| Compound | Symmetry | Case | Theory | Result |
|---|---|---|---|---|
| Ni₄ZnAl₃ | P4/mmm | - | HISS | D(E) averaged from about 0.2 eV below to about 0.2 eV above EF 0.273 states/eV per atom |
| SrLaZn₂Sb₂ | P-3m1 | lattice fixed to that of SrLaCu₂Sb₂ | vdW-DF-cx | D(E) averaged from about 0.2 eV below to about 0.2 eV above EF 0.512 states/eV per atom |
| MAX-phase Mo₂GaC | - | [1-100] axis strained uniaxially by -2% | LAK | D(E) averaged from about 0.2 eV below to about 0.2 eV above EF 0.501 states/eV per atom |
| Ta₂WN₃ | Amm2 | - | LAK | D(E) averaged from about 0.2 eV below to about 0.2 eV above EF 0.349 states/eV per atom |
| V₄LiCuC₂ | P-6m2 | - | WC | D(E) averaged from about 0.2 eV below to about 0.2 eV above EF 0.795 states/eV per atom |
| Mo2C | Pnnm | - | LDA+SOC | D(E) averaged from about 0.2 eV below to about 0.2 eV above EF 0.579 states/eV per atom |
| Ca₂AuCuP₂ | P-6m2 | - | r2SCAN+SOC | D(E) averaged from about 0.2 eV below to about 0.2 eV above EF 0.175 states/eV per atom |
| YFe₂SiP | I4mm | - | vdW-DF2 | D(E) averaged from about 0.2 eV below to about 0.2 eV above EF 0.572 states/eV per atom |
| Sc₂CSb | P6₃/mmc | lattice fixed to that of Ti₂CSb | rev-vdW-DF2 | D(E) averaged from about 0.2 eV below to about 0.2 eV above EF 0.244 states/eV per atom |
| TiZn2Ga | P4/mmm | on the lattice of VZn2Ga | SCAN | D(E) averaged from about 0.2 eV below to about 0.2 eV above EF 0.322 states/eV per atom; mean Fermi speed 5.875 10⁵ m/s |
| CaAlAs | I4/mmm | - | OFR2 | D(E) averaged from about 0.2 eV below to about 0.2 eV above EF 0.494 states/eV per atom |
| WNb₂C₃ | Cm | - | HSE06 hybrid DFT | D(E) averaged from about 0.2 eV below to about 0.2 eV above EF 0.449 states/eV per atom |
| Hf₃SiC | Cmcm | - | r2SCAN meta-GGA | D(E) averaged from about 0.2 eV below to about 0.2 eV above EF 0.470 states/eV per atom |
| B2 RhAl | Pm-3m | - | r2SCAN meta-GGA | D(E) averaged from about 0.2 eV below to about 0.2 eV above EF 0.261 states/eV per atom; mean Fermi speed 5.894 10⁵ m/s |
| ZrPt2Se4Te2 | P-3m1 | - | rVV10 | D(E) averaged from about 0.2 eV below to about 0.2 eV above EF 0.286 states/eV per atom; G_VRH 25.47 GPa; isotropic Young's modulus in the Voigt–Reuss–Hill (VRH) scheme 64.29 GPa; elastic modulus C11 120.9 GPa; elastic modulus C12 37.13 GPa; elastic modulus C13 24.32 GPa |
| TiHg | Pmma | - | MS-B86bl | D(E) averaged from about 0.2 eV below to about 0.2 eV above EF 0.523 states/eV per atom; mean Fermi speed 3.943 10⁵ m/s; spin polarization P close to the Fermi level 16.42 %; largest local magnetic moment (spin contribution) 1.054 μ_B |
| MoGaSb | I4mm | lattice fixed to that of MoAlSb | GGA-PBEsol | D(E) averaged from about 0.2 eV below to about 0.2 eV above EF 0.197 states/eV per atom; mean Fermi speed 3.376 10⁵ m/s; Drude ħω_p (rms average over x, y and z) 1.807 eV; unscreened plasma energy in the basal plane 1.681 eV; c-axis unscreened plasma energy 2.036 eV; ⟨ρλ⟩ (orientational average) 61.62 10⁻¹⁶ Ω m² |
| TaWGe₂Si₂ | C2/m | - | r2SCAN meta-GGA | D(E) averaged from about 0.2 eV below to about 0.2 eV above EF 0.243 states/eV per atom; Drude ħω_p (rms average over x, y and z) 4.372 eV; ⟨ρλ⟩ (orientational average) 17.70 10⁻¹⁶ Ω m² |
| La₂AuAg₃ | Pmm2 | under 4 GPa pressure | r2SCAN meta-GGA | D(E) averaged from about 0.2 eV below to about 0.2 eV above EF 0.807 states/eV per atom |
| NbZr₂ | P6/mmm | - | r2SCAN meta-GGA | D(E) averaged from about 0.2 eV below to about 0.2 eV above EF 1.213 states/eV per atom; mean Fermi speed 3.349 10⁵ m/s |
| HfTaNbC₃ | Imm2 | - | DFT-LDA | D(E) averaged from about 0.2 eV below to about 0.2 eV above EF 0.300 states/eV per atom |
| ZrRhPdAg | Pmmm | - | DFT-LDA | D(E) averaged from about 0.2 eV below to about 0.2 eV above EF 0.205 states/eV per atom; mean Fermi speed 4.034 10⁵ m/s |
| CaMg2Ag2 | I4/mmm | - | r2SCAN meta-GGA | D(E) averaged from about 0.2 eV below to about 0.2 eV above EF 0.466 states/eV per atom |
| Sr₂PtZn | P4/mmm | - | HSE06 hybrid DFT | D(E) averaged from about 0.2 eV below to about 0.2 eV above EF 0.516 states/eV per atom |
| tungsten monosulfide | I4₁md | - | SCAN+rVV10 | D(E) averaged from about 0.2 eV below to about 0.2 eV above EF 0.630 states/eV per atom; mean Fermi speed 4.707 10⁵ m/s |
| ZrNbTi₂N₄ | Pmm2 | - | TM | D(E) averaged from about 0.2 eV below to about 0.2 eV above EF 0.449 states/eV per atom |
| VZrCN | P4/nmm | lattice fixed to that of VTiCN | r2SCAN meta-GGA | D(E) averaged from about 0.2 eV below to about 0.2 eV above EF 0.381 states/eV per atom |
| ZrTiZn₄ | Pmmm | - | SOGGA | D(E) averaged from about 0.2 eV below to about 0.2 eV above EF 0.863 states/eV per atom |
| Co₃NiMn₄ | Im-3m | - | r2SCAN+rVV10 | D(E) averaged from about 0.2 eV below to about 0.2 eV above EF 0.614 states/eV per atom; spin polarization P close to the Fermi level 83.57 %; largest local magnetic moment (spin contribution) 3.269 μ_B |
| Ti₃Ir₂ZnGa₂Al | Amm2 | - | r2SCAN meta-GGA | D(E) averaged from about 0.2 eV below to about 0.2 eV above EF 0.716 states/eV per atom |
| TiNbGe₂Si₂ | C2 | - | DFT-LDA | D(E) averaged from about 0.2 eV below to about 0.2 eV above EF 0.306 states/eV per atom |
| BaRuZnGe₂ | I-4m2 | - | GGA-PBEsol | D(E) averaged from about 0.2 eV below to about 0.2 eV above EF 0.596 states/eV per atom; G_VRH 29.80 GPa; isotropic Young's modulus in the Voigt–Reuss–Hill (VRH) scheme 77.06 GPa; elastic modulus C11 124.5 GPa; elastic modulus C12 44.84 GPa; elastic modulus C13 48.42 GPa |